First-principles data

When the gas-phase reaction HfI4 + cyclo[OSiH2OSiH2OSiH2OSiH2] → Hf(OSiH2OSiH2OSiH2OSiH2I)I3 (second reactant: a molecular model of a siloxane ring of four Si; surface modeled: silica) is calculated with ωB97X-D3(BJ) (remark: the new group bends back onto the metal, which a surface may not allow), the vibrational zero-point term in ΔrH is 2.2 kJ/mol.